Formula; Space group; Case; Functional; Remark; Result
rhombohedral AgAuTcCl₆; R3; -; r2SCAN+SOC; -; DOS near E_F (about ±0.2 eV) 1.012 states/eV per atom
GaTe; -; atomically thin sheet; PW91; -; EA 3.83 eV
Ta3NbRu4; I4/mmm; -; DFT (PBE); -; DOS near E_F (about ±0.2 eV) 0.872 states/eV per atom
tetragonal CePdGa₆; P4/mmm; -; DFT (PBE); doubtful: the average over energy may be far from the value at the Fermi level itself, and can even change the other way; DOS near E_F (about ±0.2 eV) 0.633 states/eV per atom
β-H₂CdO₂; -; +1% biaxial strain in the (0001) plane, other dimensions held; r2SCAN+D3(BJ); -; "ΔE vs. the undeformed cell 0.727 meV per atom; mean in-plane normal stress in the tension-positive convention 1.750 GPa"
cubic Cu₂AgIn; F-43m; -; DFT (r2SCAN); -; volume per atom 15.5 Å³/atom
tetragonal InGaAl₂Sb₄; P-4m2; +2% uniaxial strain along [110], other dimensions held; HSE06@PBE; -; calculated band gap 0.74 eV
tetragonal B₂PN; P-4m2; -; GFN1-xTB (tight binding); -; hole effective mass m_h* harmonically averaged over directions 0.403 m0
orthorhombic RuCo₂Ni₃Si₃; Amm2; -; SevenNet-l3i5 (machine-learned potential); doubtful: it relaxed to a cell whose proportions differ from the given one's by over 8%; "isotropic shear modulus μ (Hill approximation) 64.90 GPa; isotropic Young's modulus in the Voigt–Reuss–Hill (VRH) scheme 176.7 GPa"
rhombohedral Bi₂FeAlO₆; R3; +2.4% biaxial strain in the (11-20) plane; revTPSS; -; calculated band gap 1.13 eV
tetragonal Sn₃STe₂; I4/mmm; -; MACE-MPA-0 (machine-learned potential); -; ΔH_f -0.31 eV/atom
HfNbTi2Si4; Pmmm; at 4 GPa; DFT (r2SCAN); -; "distance from Nb to its farthest first-shell neighbor 2.968 Å; volumetric strain -2.919 %"